Compound  Space group  Case  Functional  Remark  Np↑ − Np↓ in the atom's PAW sphere [electrons]
HfO2  Pca21  Zr on Hf's site next to a vacancy of O, charge +1, spin 1/2, on the O site with 3 Hf at a mean 2.10 Å, about C1 symmetry, nucleus: O with 3 Hf at 2.05 to 2.14 Å, 3.2 Å from the atom with the most spin  HSE06  the electron may be partly the host's own  0.017